AlIn₃P₄ (P4̄3m), using the AlIn₃As₄ cell parameters
functional: DFT-PBE
conduction-band effective mass: 0.03 mₑ

Br₆SnZn, ultrathin sheet, under an in-plane biaxial strain of +4%
functional: PW91
conduction-band effective mass: 1.08 mₑ

AlHO₂, ultrathin sheet, uniaxial strain of -1.2% in the sheet plane, transverse to the shortest primitive vector
functional: DFT-PBEsol
conduction-band effective mass: 0.66 mₑ

Cd₂S₃SeZn₂ (P3m1), +2.4% uniaxial strain parallel to [11̄00]
functional: DFT-PBEsol
conduction-band effective mass: 0.12 mₑ

SnMgS2 (I4mm)
functional: PBE+D3(BJ)
conduction-band effective mass: 0.63 mₑ

B₃GaN₂P₂ (P3m1)
functional: rev-vdW-DF2
conduction-band effective mass: 0.39 mₑ

BrCs₂I₅Sn (I4mm)
functional: DFT-r2SCAN
conduction-band effective mass: 0.28 mₑ

KNiO₂ (I4̄2d)
functional: DFT-PBE
remark: doubtful
conduction-band effective mass: 2.16 mₑ

ZrS2 (P21/c), -2.4% biaxial strain in the (001) plane
functional: DFT-PBEsol
conduction-band effective mass: 0.46 mₑ

3R-S₂W (R3m), -2.4% (0001) biaxial strain
functional: PBE+D3(BJ)
conduction-band effective mass: 0.45 mₑ

fluorite TiO2 (Fm-3m)
functional: SCAN
conduction-band effective mass: 0.81 mₑ
measured: TiO2 (anatase, I41/amd): electron mass 1 m_e (smallest effective mass, slightly oxygen-deficient)

MgO₂Zn (Pmc2₁), -0.8% uniaxial strain parallel to [100]
functional: DFT-r2SCAN
conduction-band effective mass: 0.30 mₑ

GaN₃ScY (P3m1)
functional: DFT-PBEsol
conduction-band effective mass: 0.35 mₑ

LiNbO3-type LiO₃Ta, +1.5% uniaxial deformation along [112̄0], cell otherwise fixed
functional: DFT-r2SCAN
conduction-band effective mass: 0.97 mₑ

GeIn₃S₇Sb (P3m1)
functional: rVV10
conduction-band effective mass: 0.40 mₑ

AlB3N4 (Pmm2), at 1 GPa
functional: rev-vdW-DF2
conduction-band effective mass: 0.73 mₑ

NaLiNb2O6 (R3)
functional: DFT-PBEsol
conduction-band effective mass: 1.15 mₑ

Ca₄O₆Pd (R3̄c), -1.2% (0001) biaxial strain
functional: DFT-PBE
conduction-band effective mass: 1.72 mₑ

Ge₄SSe₂Te (Pm), +3% uniaxial strain parallel to [010]
functional: GLLB-SC
remark: doubtful
conduction-band effective mass: 0.22 mₑ

Al₂O₇Zr₂ (C2/m), at a pressure of 4 GPa
functional: DFT-PBEsol
conduction-band effective mass: 1.11 mₑ

realgar (AsS)
functional: rev-vdW-DF2
conduction-band effective mass: 0.75 mₑ

Ge₃Si₅ (Cm)
functional: DFT-PBE
conduction-band effective mass: 0.26 mₑ

Na₂NbO₆Ta (R3̄)
functional: DFT-PBE
remark: doubtful
conduction-band effective mass: 0.48 mₑ

Al₅N₈Sc₃ (Cm)
functional: DFT-PBE
remark: doubtful
conduction-band effective mass: 1.12 mₑ